- Mo5 N8 V3 [P-3m1], B substitutional on N (next to 3 Mo and 3 V), 1 in 16: HSE06 substitution energy 1.4 eV
- I1 Li2 Ni1 O6 [R3], Co substitutional on Ni, 1 in 4: r2SCAN substitution energy -1.1 eV
- C2 Li1 Lu1 O6 [R-3], In substitutional on Lu, 1 in 4: optB88-vdW (remark: doubtful: it includes the strain energy of another functional's geometry) substitution energy 5.7 eV
- hexagonal Ni3In, Bi substitutional on Ni, 1 in 18: PBEsol substitution energy 1.3 eV
- Ta2Nb2MoP5 [P-6m2], Hf substituting for Ta, 1 in 6: r²SCAN-L (remark: doubtful: it includes the strain energy of another functional's geometry) substitution energy -0.5 eV
- La2 O6 Pb1 Ti1 [R3], Cu substitutional on Pb, 1 in 4: HSE06 (remark: doubtful: it includes the strain energy of another functional's geometry) substitution energy 0.8 eV
- As8 B2 Ga3 In3 [Pm], Zn substitutional on In (site 1 of 3), 1 in 6: PBEsol substitution energy -0.1 eV
- Al1 In2 Mg9 [P4/mmm], Cd substitutional on Mg (site 1 of 4), 1 in 36: LDA substitution energy -0.1 eV